DFT results

formula & space group & system & expt. & functional & remark & result \\
\hline
magnesium tungsten oxide MgW$_3$O$_8$ & C2/m, #12 & - & - & r2SCAN+U & - & K$_0$ 214 GPa \\
nickel indium aluminum oxide Ni$_2$InAlO$_5$ & P2$_1$/m, #11 & - & - & r2SCAN+U & - & E$_f$ -2.00 eV atom⁻¹ \\
Au2GeSiP2 & P1 & - & - & derived from AFQMC on cohesion (with the RPA's size correction) & - & electron correlation contribution to the cohesive energy 2.30 eV atom⁻¹ \\
Ta-Os-Ir compound TaOsIr & I4$_1$/amd, #141 & along: 1 1 0 & - & r²SCAN & - & ideal tensile strength σ$_{ideal}$ 31.9 GPa; ε at σ$_{max}$ in tension 16 % \\
nickel oxide Ni$_5$O$_6$ & C2/m, #12 & - & - & r2SCAN+U & the magnetic order is undecided & highest magnetic moment on any atom 1.66 μ_B; magnetisation μ$_{0M}$ 0.22 T; E(lowest non-FM order) − E(FM) -46 meV per magnetic atom \\
Ni$_2$MnGeO$_6$ & P1, #1 & - & - & r2SCAN+U & the magnetic order is undecided & highest magnetic moment on any atom 3.36 μ_B; magnetisation μ$_{0M}$ 0.79 T; E(lowest non-FM order) − E(FM) 0.2 meV per magnetic atom \\
yttrium titanium antimonide Y$_4$TiSb$_5$ & R$\bar{3}$m, #166 & - & - & r2SCAN+rVV10 & - & E$_f$ -1.21 eV atom⁻¹ \\
SmPtGeBr7 & Cmc21 & - & - & r2SCAN+rVV10 & - & mass density 5.44 g/cm³; energy relative to competing phases 54 meV/atom \\
TiCo3 & I4/mmm & - & - & r²SCAN & - & K$_0$ 181 GPa \\
Ni-Pd-Hg compound NiPd$_4$Hg$_3$ & P4/mmm, #123 & - & - & r²SCAN & - & E$_f$ -0.15 eV atom⁻¹ \\
NaCr$_2$W$_2$OF$_{11}$ (101) surface & C2, #5 & - & - & r2SCAN+U & - & surface energy γ 0.88 J/m^2 \\
Hf3BN5 & Pnma & - & - & r2SCAN+rVV10 & - & magnetic moment 0.00 Bohr magnetons per atom \\
zinc cobalt oxide Zn$_5$Co$_2$O$_8$ & R3m, #160 & - & - & r2SCAN+U & - & atomic volume 11.2 A^3/atom \\
cerium rhenium chloride CeReCl$_7$ & P4$_2$/mmc, #131 & - & - & r2SCAN+U & - & highest magnetic moment on any atom 1.78 μ_B; magnetisation μ$_{0M}$ 0.00 T; spin polarization ratio at the Fermi energy (absolute value) 7 %; E(lowest non-FM order) − E(FM) -6 meV per magnetic atom \\
BaSrHf2N4 & P21 & - & - & r²SCAN & - & E$_f$ -1.47 eV atom⁻¹ \\
SiO2 & I-42d & (110) surface & SiO2 (phase not stated): mean surface energy = 0.3 J/m² & r²SCAN & - & surface energy γ 1.61 J/m^2 \\
ZrNbFe$_2$Co$_2$AlSn (112) surface & P$\bar{4}$m2, #115 & - & - & r2SCAN+rVV10 & - & E$_{vac}$ − E$_F$ 4.44 eV \\
barium silicide Ba$_6$Si & P2$_1$/m, #11 & - & - & r²SCAN & - & mass density 3.70 g/cm³; atomisation energy per atom 2.60 eV atom⁻¹; N(E$_F$) 0.61 per eV per atom \\
BeAlVO4 & Pnma & - & - & r2SCAN+U & - & atomic volume 8.8 A^3/atom \\
lithium lanthanum germanide LiLaGe & F$\bar{4}$3m, #216 & NSP calculation & - & r²SCAN & - & mass density 5.16 g/cm³; atomisation energy per atom 3.70 eV atom⁻¹; N(E$_F$) 0.078 per eV per atom \\
Hf$_2$Si$_3$Bi$_2$ & I4/mmm, #139 & - & - & r2SCAN+rVV10 & - & mass density 9.92 g/cm³; energy relative to competing phases 349 meV/atom; atomisation energy per atom 4.86 eV atom⁻¹; N(E$_F$) 0.21 per eV per atom \\
chromium silicide CrSi$_3$ & C2/m, #12 & - & - & r²SCAN & - & E$_f$ -0.10 eV atom⁻¹ \\
molybdenum chromium boride Mo$_2$CrB$_2$ & P4/mbm, #127 & (111) facet, NSP calculation & - & GGA-PBEsol & - & E$_{vac}$ − E$_F$ 4.86 eV \\
barium mercury indium telluride BaHgIn$_2$Te$_4$ & P4/nbm, #125 & - & - & HSE & - & calculated energy band gap 0.50 eV \\